Relaxed structures from a DFT study of interstitial B at the 90° Shockley partial in Ge (Fd-3m)

They can include metastable forms and reference structures, such as a clean host or a free molecule. Learned potentials proposed many of the starting structures, and made any amorphous part.

The defect in the dipole's cell (BGe576, charge +1), relaxed in r2SCAN:
577
Lattice="19.6782 -19.7375 0.0104 21.9969 19.7375 -0.0297 0 0 16.0607" pbc="T T T"
Ge 20.508 -16.857 0.021
Ge 22.792 -16.022 0.019
Ge 15.726 -13.587 0.017
Ge 22.692 -13.562 0.013
Ge 18.044 -12.75 0.018
Ge 24.972 -12.699 0.009
Ge 11.009 -10.315 0.019
Ge 18.015 -10.278 0.013
Ge 24.938 -10.258 0.005
Ge 20.337 -9.456 0.009
Ge 20.369 -6.989 0.01
Ge 8.617 -6.153 0.012
Ge 15.727 -6.164 0.005
Ge 22.692 -6.164 0.004
Ge 29.55 -6.241 0.005
Ge 29.596 -3.824 0.001
Ge 8.533 -3.674 0.003
Ge 15.83 -3.692 0.007
Ge 22.804 -3.7 0.008
Ge 36.282 -3.706 0.029
Ge 3.838 -2.881 0.026
Ge 18.201 -2.879 0.004
Ge 25.133 -2.869 -0.003
Ge 31.841 -2.904 0.03
Ge 18.521 -0.424 0.013
Ge 38.282 -0.425 -0.004
Ge 1.146 0.414 0.041
Ge 20.856 0.417 -0.006
Ge 35.509 2.759 0.037
Ge 7.679 2.92 0
Ge 21.157 2.873 0.004
Ge 14.361 3.023 0.019
Ge 30.655 3.48 0.019
Ge 23.506 3.695 0.003
Ge 37.809 3.677 0.005
Ge 16.661 3.774 0.005
Ge 30.675 6.013 0.012
Ge 16.722 6.213 0.008
Ge 23.617 6.16 0.003
Ge 33.004 6.913 -0.008
Ge 19.027 7.017 0.001
Ge 25.961 6.96 0.005
Ge 25.99 9.433 0.002
Ge 12.16 9.476 -0.013
Ge 19.047 9.469 0.005
Ge 28.324 10.246 0.01
Ge 14.452 10.303 0.025
Ge 21.355 10.284 -0.003
Ge 21.319 12.744 -0.004
Ge 28.296 12.728 -0.002
Ge 16.701 13.58 0.013
Ge 23.627 13.561 -0.007
Ge 23.528 16.024 -0.007
Ge 18.891 16.851 -0.006
Ge 3.507 -0.415 0.089
Ge 7.956 0.449 0.077
Ge 14.414 12.75 0.055
Ge 35.918 0.283 0.171
Ge 13.923 0.645 0.278
Ge 11.605 0.651 1.31
Ge 33.067 -0.355 1.586
Ge 11.046 3.005 1.846
Ge 12.198 -6.091 1.947
Ge 12.234 -3.584 1.88
B 35.077 -0.554 1.935
Ge 8.728 7.083 1.941
Ge 17.051 -16.862 2.027
Ge 19.345 -16.019 2.028
Ge 19.233 -13.559 2.022
Ge 26.132 -13.517 2.002
Ge 14.509 -12.802 2.024
Ge 21.537 -12.735 2.018
Ge 14.502 -10.304 2.014
Ge 21.499 -10.273 2.014
Ge 28.389 -10.227 1.983
Ge 9.842 -9.45 2.027
Ge 16.838 -9.468 2.022
Ge 30.708 -9.459 2.005
Ge 23.803 -9.439 2.013
Ge 16.871 -6.986 2.025
Ge 23.83 -6.983 2.013
Ge 30.699 -7.03 2.008
Ge 9.846 -6.939 2.015
Ge 19.213 -6.172 2.018
Ge 26.142 -6.166 2.002
Ge 5.04 -3.694 2.039
Ge 19.321 -3.702 2.024
Ge 26.241 -3.708 2.003
Ge 21.668 -2.875 2.011
Ge 28.571 -2.943 2.021
Ge 7.363 -2.831 2.048
Ge 14.675 -2.818 1.991
Ge 35.202 -2.7 2.012
Ge 28.965 -0.492 1.963
Ge 21.955 -0.417 2.003
Ge 17.486 0.426 2.04
Ge 24.324 0.399 1.953
Ge 39.388 0.412 1.997
Ge 4.273 2.889 2.02
Ge 17.719 2.885 2.016
Ge 24.664 2.852 2
Ge 34.203 3.538 2.021
Ge 27.067 3.621 1.995
Ge 20.04 3.709 2.01
Ge 6.52 3.774 1.984
Ge 13.276 3.903 1.999
Ge 27.138 6.107 2
Ge 34.167 6.053 2.003
Ge 20.148 6.17 2.008
Ge 13.302 6.31 2.011
Ge 29.506 6.886 2.024
Ge 22.47 6.992 2.005
Ge 15.609 7.053 2.012
Ge 29.517 9.4 2.01
Ge 15.607 9.485 2.018
Ge 22.505 9.457 2.006
Ge 17.902 10.3 2.008
Ge 24.828 10.273 2.003
Ge 17.859 12.75 2.007
Ge 24.802 12.743 2.004
Ge 20.156 13.564 2.002
Ge 27.124 13.572 2.004
Ge 20.05 16.016 1.996
Ge 22.339 16.846 1.996
Ge 22.032 19.31 2.006
Ge 32.96 -6.111 2.073
Ge 32.93 -3.629 2.121
Ge 15.174 -0.385 2.087
Ge 4.681 0.435 2.095
Ge 31.769 2.713 2.124
Ge 7.092 -0.358 2.202
Ge 31.175 0.323 2.864
Ge 11.743 -0.358 3.611
Ge 35.832 0.28 3.728
Ge 11.132 -2.769 3.914
Ge 27.706 0.339 3.915
Ge 9.895 3.858 3.867
Ge 9.878 6.284 3.925
Ge 20.516 -16.852 4.036
Ge 22.798 -16.014 4.036
Ge 15.728 -13.596 4.026
Ge 22.691 -13.559 4.026
Ge 18.047 -12.757 4.027
Ge 24.981 -12.728 4.019
Ge 11.008 -10.311 4.033
Ge 18.017 -10.287 4.024
Ge 24.937 -10.282 4.016
Ge 20.338 -9.463 4.021
Ge 27.233 -9.463 3.998
Ge 13.335 -9.436 4.012
Ge 20.37 -6.997 4.021
Ge 27.229 -7.034 4.011
Ge 13.35 -6.931 3.99
Ge 29.541 -6.301 4.017
Ge 22.689 -6.168 4.017
Ge 8.687 -6.065 4.033
Ge 15.709 -6.135 4.029
Ge 29.548 -3.897 4.039
Ge 15.783 -3.652 4.038
Ge 22.795 -3.706 4.014
Ge 36.303 -3.696 3.995
Ge 8.675 -3.542 4.028
Ge 3.81 -2.89 4.035
Ge 18.174 -2.864 4.031
Ge 25.119 -2.889 4.007
Ge 3.484 -0.423 4.043
Ge 25.368 -0.431 3.982
Ge 38.231 -0.425 3.973
Ge 1.157 0.421 4.021
Ge 20.849 0.418 4.036
Ge 28.182 2.781 4.041
Ge 35.513 2.761 3.975
Ge 14.296 2.911 3.983
Ge 21.162 2.875 4.015
Ge 7.629 3.02 4.019
Ge 16.607 3.719 4.017
Ge 23.513 3.696 4.001
Ge 37.815 3.67 3.994
Ge 16.7 6.176 4.016
Ge 23.625 6.165 4.008
Ge 33.002 6.918 4.016
Ge 19.01 6.993 4.012
Ge 25.972 6.971 3.998
Ge 12.167 7.082 4.015
Ge 19.037 9.45 4.009
Ge 12.157 9.503 4.019
Ge 26.008 9.452 4.004
Ge 14.46 10.296 4.018
Ge 21.345 10.272 4.012
Ge 28.348 10.28 4.006
Ge 14.431 12.733 4.031
Ge 21.309 12.733 4.009
Ge 28.344 12.78 4.004
Ge 16.707 13.587 4.001
Ge 23.616 13.551 4.008
Ge 23.508 16.012 4.003
Ge 18.907 16.857 4.003
Ge 18.485 -0.408 4.09
Ge 14.036 0.447 4.067
Ge 30.628 3.55 4.145
Ge 30.653 6.063 4.075
Ge 31.753 -2.948 4.225
Ge 8.056 0.63 4.304
Ge 31.12 -0.679 5.078
Ge 10.365 0.64 5.347
Ge 28.785 -0.664 5.857
Ge 34.93 -0.444 5.897
Ge 10.928 2.983 5.875
Ge 17.025 -16.866 6.041
Ge 19.329 -16.032 6.043
Ge 19.223 -13.57 6.039
Ge 26.125 -13.508 6.042
Ge 14.556 -12.749 6.031
Ge 21.528 -12.747 6.036
Ge 14.526 -10.269 6.018
Ge 21.486 -10.288 6.033
Ge 28.386 -10.254 6.002
Ge 9.84 -9.452 6.04
Ge 16.857 -9.452 6.029
Ge 23.789 -9.465 6.024
Ge 30.688 -9.458 6.036
Ge 16.885 -6.98 6.026
Ge 23.801 -7.017 6.028
Ge 30.681 -7.037 6.043
Ge 9.845 -6.946 6.039
Ge 19.224 -6.169 6.026
Ge 26.104 -6.219 6.02
Ge 12.192 -6.097 6.013
Ge 26.143 -3.788 6.031
Ge 5.023 -3.715 6.031
Ge 19.334 -3.704 6.027
Ge 12.22 -3.593 5.989
Ge 28.437 -3.053 6.024
Ge 21.678 -2.874 6.022
Ge 35.179 -2.911 6.023
Ge 7.326 -2.827 6.024
Ge 21.968 -0.418 6.027
Ge 24.298 0.421 5.997
Ge 39.384 0.412 5.971
Ge 4.276 2.899 6.033
Ge 17.704 2.879 6.029
Ge 24.633 2.873 6.02
Ge 34.34 3.645 6.014
Ge 13.238 3.748 5.999
Ge 20.035 3.701 6.02
Ge 27.008 3.676 6.01
Ge 6.528 3.792 6.047
Ge 27.113 6.148 6.019
Ge 34.239 6.125 6.012
Ge 13.271 6.195 6.006
Ge 20.145 6.167 6.02
Ge 8.737 7.049 5.96
Ge 15.575 7.01 6.018
Ge 22.471 6.983 6.016
Ge 29.466 6.957 6.041
Ge 22.503 9.448 6.017
Ge 29.5 9.445 6.026
Ge 15.59 9.457 6.022
Ge 17.893 10.276 6.009
Ge 24.828 10.26 6.014
Ge 17.859 12.727 5.998
Ge 24.796 12.729 6.012
Ge 20.155 13.558 6.014
Ge 27.116 13.554 6.011
Ge 20.06 16.014 6.008
Ge 22.348 16.849 6.013
Ge 22.06 19.32 6.003
Ge 32.982 -6.258 6.073
Ge 32.962 -3.841 6.126
Ge 14.63 -2.817 6.071
Ge 6.812 -0.387 6.133
Ge 4.511 0.429 6.074
Ge 17.313 0.432 6.101
Ge 32.008 2.802 6.148
Ge 14.891 -0.347 6.208
Ge 32.689 0.414 6.504
Ge 10.231 -0.391 7.627
Ge 10.855 -2.805 7.922
Ge 27.809 0.358 7.881
Ge 36.035 0.36 7.928
Ge 9.895 3.841 7.916
Ge 22.796 -16.02 8.049
Ge 15.734 -13.572 8.047
Ge 22.696 -13.558 8.044
Ge 18.051 -12.743 8.048
Ge 24.977 -12.694 8.04
Ge 11.01 -10.311 8.048
Ge 18.016 -10.274 8.043
Ge 24.946 -10.249 8.036
Ge 13.344 -9.462 8.027
Ge 20.337 -9.455 8.04
Ge 27.25 -9.432 8.01
Ge 13.375 -6.972 8.005
Ge 20.364 -6.989 8.042
Ge 27.267 -6.991 8.026
Ge 8.616 -6.15 8.044
Ge 15.727 -6.162 8.036
Ge 22.685 -6.167 8.036
Ge 29.578 -6.192 8.045
Ge 36.328 -3.785 8.007
Ge 8.532 -3.673 8.035
Ge 15.83 -3.691 8.038
Ge 22.782 -3.702 8.041
Ge 18.2 -2.877 8.036
Ge 25.106 -2.881 8.032
Ge 18.52 -0.421 8.044
Ge 25.431 -0.427 7.972
Ge 38.349 -0.435 7.999
Ge 20.854 0.42 8.025
Ge 28.189 2.814 7.989
Ge 35.53 2.803 8.036
Ge 7.677 2.917 8.031
Ge 21.151 2.876 8.034
Ge 14.362 3.022 8.048
Ge 23.5 3.7 8.03
Ge 37.831 3.697 8.031
Ge 16.661 3.775 8.031
Ge 30.644 6.092 8.034
Ge 16.721 6.216 8.03
Ge 23.612 6.164 8.031
Ge 9.867 6.264 7.969
Ge 33.002 6.917 8.018
Ge 12.168 7.038 8.01
Ge 19.027 7.019 8.026
Ge 25.955 6.968 8.031
Ge 25.986 9.439 8.03
Ge 12.161 9.459 8.015
Ge 19.045 9.472 8.025
Ge 14.465 10.254 8.042
Ge 21.356 10.281 8.024
Ge 28.318 10.256 8.037
Ge 21.319 12.739 8.022
Ge 28.293 12.734 8.028
Ge 16.726 13.517 8.013
Ge 23.628 13.558 8.022
Ge 23.529 16.021 8.021
Ge 18.907 16.834 8.016
Ge 20.513 -16.855 8.051
Ge 29.614 -3.746 8.053
Ge 3.839 -2.885 8.056
Ge 3.513 -0.418 8.121
Ge 1.157 0.415 8.072
Ge 7.953 0.446 8.11
Ge 30.61 3.596 8.052
Ge 14.44 12.683 8.066
Ge 31.932 -2.976 8.158
Ge 13.927 0.644 8.309
Ge 32.541 -0.646 8.714
Ge 11.607 0.649 9.341
Ge 34.819 -0.625 9.819
Ge 12.235 -3.582 9.911
Ge 11.047 3.002 9.876
Ge 26.125 -13.527 10.033
Ge 21.538 -12.735 10.048
Ge 14.499 -10.306 10.044
Ge 21.499 -10.274 10.044
Ge 28.376 -10.248 10.014
Ge 30.692 -9.496 10.03
Ge 23.802 -9.44 10.044
Ge 30.683 -7.078 10.034
Ge 23.826 -6.986 10.042
Ge 9.848 -6.937 10.046
Ge 26.135 -6.17 10.031
Ge 12.199 -6.089 9.978
Ge 26.223 -3.716 10.034
Ge 35.231 -3.022 10.039
Ge 21.661 -2.874 10.047
Ge 14.677 -2.816 10.023
Ge 28.73 -0.453 9.955
Ge 21.949 -0.415 10.039
Ge 24.312 0.41 9.999
Ge 39.392 0.419 10.019
Ge 17.719 2.892 10.048
Ge 24.653 2.863 10.031
Ge 34.175 3.507 10.031
Ge 27.047 3.647 10.026
Ge 20.04 3.714 10.044
Ge 6.515 3.766 10.016
Ge 13.277 3.898 10.03
Ge 34.16 6.034 10.026
Ge 27.129 6.127 10.031
Ge 20.144 6.177 10.041
Ge 13.303 6.304 10.041
Ge 15.613 7.04 10.043
Ge 22.469 6.992 10.04
Ge 8.72 7.066 9.972
Ge 29.508 9.426 10.042
Ge 22.501 9.456 10.039
Ge 17.908 10.287 10.039
Ge 24.826 10.273 10.037
Ge 17.867 12.731 10.037
Ge 24.798 12.742 10.037
Ge 20.161 13.554 10.032
Ge 27.121 13.57 10.039
Ge 20.058 16.006 10.026
Ge 22.342 16.844 10.027
Ge 22.035 19.309 10.035
Ge 17.054 -16.856 10.056
Ge 19.348 -16.019 10.058
Ge 19.234 -13.559 10.052
Ge 14.503 -12.805 10.052
Ge 16.836 -9.469 10.053
Ge 9.843 -9.449 10.058
Ge 16.869 -6.987 10.056
Ge 32.978 -6.298 10.106
Ge 19.211 -6.172 10.05
Ge 32.97 -3.884 10.145
Ge 5.038 -3.696 10.073
Ge 19.316 -3.701 10.058
Ge 28.534 -2.917 10.06
Ge 7.36 -2.832 10.08
Ge 15.179 -0.383 10.12
Ge 4.674 0.43 10.132
Ge 17.491 0.43 10.074
Ge 31.696 2.769 10.111
Ge 4.268 2.885 10.052
Ge 29.489 6.927 10.059
Ge 15.614 9.467 10.051
Ge 7.088 -0.36 10.236
Ge 31.016 0.374 10.244
Ge 11.744 -0.359 11.643
Ge 11.132 -2.769 11.945
Ge 35.834 0.345 11.932
Ge 9.893 3.853 11.897
Ge 24.935 -10.284 12.047
Ge 27.229 -9.465 12.028
Ge 13.334 -9.438 12.043
Ge 27.227 -7.036 12.038
Ge 13.35 -6.932 12.02
Ge 29.538 -6.304 12.033
Ge 22.69 -6.165 12.047
Ge 29.566 -3.899 12.045
Ge 22.797 -3.704 12.047
Ge 25.119 -2.88 12.039
Ge 25.366 -0.423 12.03
Ge 38.225 -0.436 11.978
Ge 27.695 0.365 12.001
Ge 35.498 2.812 12.02
Ge 14.297 2.912 12.016
Ge 7.627 3.016 12.05
Ge 23.516 3.696 12.043
Ge 37.816 3.679 12.021
Ge 23.626 6.165 12.044
Ge 9.875 6.277 11.956
Ge 33.005 6.906 12.047
Ge 25.973 6.972 12.04
Ge 12.165 7.07 12.045
Ge 12.156 9.488 12.047
Ge 26.007 9.452 12.041
Ge 21.343 10.272 12.048
Ge 21.306 12.732 12.047
Ge 28.343 12.779 12.042
Ge 23.613 13.551 12.043
Ge 23.505 16.011 12.04
Ge 18.914 16.845 12.034
Ge 20.511 -16.854 12.07
Ge 22.794 -16.016 12.068
Ge 15.728 -13.589 12.054
Ge 22.688 -13.561 12.058
Ge 18.048 -12.754 12.056
Ge 24.978 -12.73 12.05
Ge 11.01 -10.319 12.062
Ge 18.019 -10.285 12.055
Ge 20.339 -9.461 12.051
Ge 20.371 -6.996 12.051
Ge 8.687 -6.066 12.065
Ge 15.709 -6.135 12.061
Ge 36.338 -3.769 12.072
Ge 15.784 -3.651 12.071
Ge 8.674 -3.543 12.059
Ge 31.808 -3.02 12.127
Ge 3.806 -2.891 12.07
Ge 18.175 -2.862 12.066
Ge 3.471 -0.426 12.081
Ge 18.493 -0.405 12.127
Ge 1.138 0.418 12.063
Ge 14.037 0.448 12.099
Ge 20.862 0.42 12.079
Ge 28.167 2.805 12.064
Ge 21.165 2.877 12.051
Ge 30.601 3.591 12.144
Ge 16.607 3.721 12.053
Ge 30.644 6.083 12.093
Ge 16.699 6.179 12.056
Ge 19.008 6.998 12.051
Ge 19.033 9.456 12.054
Ge 14.469 10.25 12.065
Ge 28.347 10.279 12.05
Ge 14.448 12.671 12.092
Ge 16.724 13.529 12.057
Ge 8.056 0.628 12.336
Ge 31.262 -0.648 12.435
Ge 10.366 0.639 13.378
Ge 29.028 -0.633 13.795
Ge 10.928 2.983 13.906
Ge 14.527 -10.27 14.048
Ge 28.384 -10.257 14.03
Ge 26.12 -6.19 14.044
Ge 12.191 -6.099 14.044
Ge 26.191 -3.747 14.049
Ge 12.22 -3.594 14.02
Ge 28.503 -3.008 14.035
Ge 32.691 0.398 13.995
Ge 39.329 0.407 14.016
Ge 13.237 3.749 14.032
Ge 13.27 6.197 14.041
Ge 8.735 7.048 13.989
Ge 24.828 10.259 14.05
Ge 24.795 12.729 14.046
Ge 27.115 13.554 14.046
Ge 22.342 16.852 14.05
Ge 22.024 19.32 14.044
Ge 17.011 -16.866 14.073
Ge 19.319 -16.034 14.074
Ge 19.22 -13.571 14.07
Ge 26.124 -13.51 14.072
Ge 14.556 -12.75 14.062
Ge 21.526 -12.746 14.066
Ge 21.489 -10.284 14.063
Ge 9.841 -9.459 14.071
Ge 16.857 -9.452 14.059
Ge 23.794 -9.455 14.053
Ge 30.688 -9.462 14.059
Ge 9.846 -6.951 14.068
Ge 16.888 -6.98 14.057
Ge 23.814 -7.002 14.056
Ge 30.675 -7.044 14.061
Ge 19.227 -6.168 14.057
Ge 32.971 -6.244 14.092
Ge 32.937 -3.823 14.121
Ge 5.022 -3.716 14.065
Ge 19.339 -3.703 14.059
Ge 21.686 -2.873 14.057
Ge 35.17 -2.924 14.053
Ge 7.325 -2.827 14.055
Ge 14.629 -2.817 14.103
Ge 34.96 -0.462 14.072
Ge 21.993 -0.418 14.072
Ge 4.509 0.429 14.104
Ge 17.314 0.432 14.133
Ge 24.334 0.411 14.066
Ge 32.009 2.781 14.071
Ge 4.275 2.898 14.064
Ge 17.705 2.879 14.063
Ge 24.645 2.866 14.059
Ge 34.331 3.644 14.067
Ge 20.037 3.702 14.054
Ge 27.022 3.666 14.06
Ge 6.527 3.791 14.077
Ge 27.121 6.138 14.058
Ge 34.242 6.122 14.053
Ge 20.145 6.167 14.056
Ge 29.48 6.929 14.091
Ge 15.574 7.01 14.064
Ge 22.472 6.983 14.051
Ge 22.503 9.448 14.052
Ge 29.506 9.426 14.066
Ge 15.589 9.456 14.082
Ge 17.89 10.28 14.065
Ge 17.854 12.732 14.074
Ge 20.15 13.562 14.053
Ge 20.054 16.02 14.054
Ge 6.81 -0.387 14.164
Ge 14.89 -0.347 14.239
Ge 10.232 -0.392 15.656
Ge 31.429 -0.452 15.862
Ge 27.989 0.31 15.903
Ge 9.896 3.847 15.946
Ge 27.239 -9.446 16.038
Ge 13.375 -6.975 16.035
Ge 10.854 -2.807 15.952
Ge 25.534 -0.426 16.027
Ge 28.225 2.78 16.027
Ge 9.87 6.271 15.999
Ge 12.169 7.051 16.042
Ge 13.343 -9.466 16.058
Ge 27.244 -7.012 16.051
